CH2CC_ad → CHCC_ad + H_ad on TiSi2(021) (C49 phase, Si termination, axes b > c > a); harmonic transition-state theory on rev-vdW-DF2 (remark: this method missed its lab check on barriers); log10 of the forward rate coefficient in s⁻¹ at 200 °C 4.6; log10 of the forward rate coefficient in s⁻¹ at 300 °C 6.0; log10 of the forward rate coefficient in s⁻¹ at 400 °C 7.0; log10 of the reverse rate constant in s⁻¹ at 300 °C, per site at unit coverages 3.7
amorphous Si3N4 with 4.3 NH2 and 4.3 NH per nm², trimethylaluminium adsorbed, 1.16 nm² cell; transition-state theory on HSE06-D3(BJ)//r2SCAN+rVV10 (remark: not checked against measurements; one patch of a glass that a learned potential made; the slab has a lower form); Arrhenius activation energy of molecular desorption at 250 °C 1.67 eV; log10[k_des,mol (s⁻¹)] at 150 °C -1.0; log10[k_des,mol (s⁻¹)] at 250 °C 2.8; log10[k_des,mol (s⁻¹)] at 350 °C 5.4; log10[k_des,mol (s⁻¹)] at 450 °C 7.2
gaseous AlH(NEtMe)⁻, singlet, anion of: (ethylmethylamido)hydridoaluminium; ωB97X-D3(BJ); Al Hirshfeld charge -0.27 e; Hirshfeld charge of the lone H atom attached to the central Al atom -0.26 e; sum of Hirshfeld atomic charges over the ethylmethylamido ligand -0.47 e
Al2SiO5/GaN(0001) stack, mean line of the regular O atoms inside the amorphous Al2SiO5 in a stack; r2SCAN ΔSCF on HSE06 geometries (remark: one small model of the interface); O 1s core-level energy below the GaN valence band maximum, with one-point calibration to experiment 530.21 eV